Simulation summary

At the HSE06+D3 level, C14H10 (P21) shows a shortest distance from H to its first shell of neighbours of 1.080 Å and a longest distance from H to its first shell of neighbours of 1.085 Å.
According to DFT-PBEsol, KH2PO3S (Cm) (+3% (001) biaxial strain) (remark: doubtful) has a shortest distance from H to its first shell of neighbours of 1.045 Å and a longest distance from H to its first shell of neighbours of 1.045 Å.
According to r2SCAN+D3(BJ), C16H6Cl2N4 (P21/c) has a shortest distance from H to its first shell of neighbours of 1.081 Å and a longest distance from H to its first shell of neighbours of 1.083 Å.
According to r2SCAN+D3(BJ), C7H4NiO2S7 (C2/c) has a shortest distance from H to its first shell of neighbours of 1.088 Å and a longest distance from H to its first shell of neighbours of 1.092 Å.